First-principles data

Compound & Symmetry & Case & experiment & Theory & Result \\
\hline
La4Ir3Ge & Pmm2 & - & - & r²SCAN & D_calc 10.10 g/cm³; decomposition energy (negative if stable) 53 meV/atom; cohesive energy E_c 5.92 eV atom⁻¹; density of states at the Fermi level 0.51 per eV per atom \\
Cu2HfIn & Fm-3m & - & - & the Boltzmann equation for a metal (on r2SCAN's electron-phonon coupling, with PBEsol's spin-orbit correction) & electronic mean free path ℓ at T = 300 K from r²SCAN, with any spin–orbit coupling correction included 9.8 nm; ρ_ph(300 K) from r2SCAN with any SOC correction 13.01 μΩ·cm; r2SCAN square-wire resistivity ρ (w = 8 nm, T = 300 K, any SOC correction included) 23.6 μΩ·cm; electron transport relaxation time τ_tr at 300 K (Drude model, r2SCAN, incl. any SOC correction) 12.1 fs; resistivity along the most resistive direction divided by that along the least resistive (r²SCAN, any spin-orbit correction included) 1.00; electrical resistivity due to phonon scattering at 300 K in the direction of highest conductivity (r²SCAN plus any spin-orbit coupling correction) 13.01 μΩ·cm \\
Rb2PtC4N4 & Imma & - & - & HSE & calculated smallest direct gap 3.82 eV; bandgap calculated with spin–orbit coupling (SOC) 3.59 eV; D_calc 3.20 g/cm³; decomposition energy (negative if stable) -25 meV/atom \\
SrSi6 & Cmcm & - & - & r²SCAN & V/N 19.3 Å^3/atom \\
GaNiTb(101) surface & Pnma & spin polarization neglected & - & r²SCAN & E_vac − E_F 2.99 eV \\
A15 OsNb3 & - & - & density 11.59 g/cm³ & r²SCAN & D_calc 11.43 g/cm³; decomposition energy (negative if stable) -60 meV/atom; cohesive energy E_c 7.16 eV atom⁻¹; density of states at the Fermi level 0.65 per eV per atom \\
CdKGeAs2 & P-1 & - & - & r2SCAN+rVV10 & conduction-band density of states effective mass 0.64 m0; hole density-of-states effective mass 2.48 m0; minimum energy separation to the next conduction band for states near the CBM 0.38 eV; lightest principal electron mass 0.25 m0; maximum directional electron effective mass 1.46 m0; energy of the lowest opposite-spin conduction state above the conduction band minimum 0.00 eV \\
Ni4Sc3Ge4(015) surface & Immm & spin polarization neglected & - & r²SCAN & E_vac − E_F 4.13 eV \\
Ni3RuSi2 & Pmc21 & - & - & r²SCAN & compression modulus 234 GPa \\
Tl4K3Te4 & Immm & - & - & r²SCAN & compression modulus 20 GPa \\
Ca4Ba3(107) surface & I4/mmm & - & - & r²SCAN & E_vac − E_F 2.50 eV \\
La5Te4Br & R-3m & - & - & r2SCAN+rVV10 & net spin moment 0.00 μ_B/atom \\
WCaSrBaO6 & Cm & - & - & r2SCAN+rVV10 & net spin moment 0.00 μ_B/atom \\
Mg5SrO6 & C2/m & - & - & r²SCAN & formation energy -2.81 eV atom⁻¹ \\
RhLaSe3 & Pnma & - & - & Boltzmann equation in the hybrid HSE06 & relative coherence contribution to the lattice thermal conductivity at 300 K (BTE, HSE06) 3.80 %; lattice thermal conductivity anisotropy κ_max/κ_min at 300 K (HSE06) 3.55; κ_L along the lowest-κ_L direction (HSE06, 300 K) 2.14 W/(m K); average frequency-normalised phonon broadening at 300 K at the HSE06 level 0.8 %; direction-averaged lattice thermal conductivity κ_lat at 300 K from the HSE06 phonon BTE 4.19 W/(m K) \\
Sr2IrZnGe6 & P4mm & - & - & r²SCAN & D_calc 6.96 g/cm³; decomposition energy (negative if stable) 44 meV/atom; cohesive energy E_c 3.98 eV atom⁻¹; density of states at the Fermi level 0.27 per eV per atom \\